First-principles data

DFT (r2SCAN) predicts that self-trapped holes (a peroxide at charge +2) in amorphous InGaZnO4 of low density (5.53 g/cm³) (on atoms within a few Å of an O site at the top of the valence band, originally bonded to Zn at 1.89 Å, Zn at 1.91 Å, In at 2.13 Å, Fermi level at the conduction band minimum, against the perfect film) (remark: a learned potential made the glass; not checked against measurements, and a related check on crystals missed; a single hole may be bound too weakly; one site in one model; the holes would rather be in the valence band) has a formation energy at charge +1 of 1.50 eV.
optB88-vdW//rev-vdW-DF2 predicts that CH₃O adsorbed on CH₂CHCH₂-precovered Rh(111) with 3.0 CH₂CHCH₂ per nm² (1.01 nm² surface supercell) (remark: the same calculation in rev-vdW-DF2 missed its lab check on clean surfaces) has a formation energy relative to CH₄(g), H₂O(g) and H₂(g) of 0.92 eV and a change in E_ads with respect to the pristine surface (positive = less strongly bound) of 0.15 eV.
optB88-vdW//rev-vdW-DF2 gives CHCHCC adsorbed on Mo(110) (remark: the same calculation in rev-vdW-DF2 missed its lab check) an E_form using CH₄ gas and H₂ gas as references of 3.19 eV.
RPBE//rev-vdW-DF2 gives the CH₃CNHCH adsorbate on Ru(0001) (remark: the same calculation in rev-vdW-DF2 missed its lab check) a formation energy relative to CH₄(g), NH₃(g) and H₂(g) of 4.02 eV.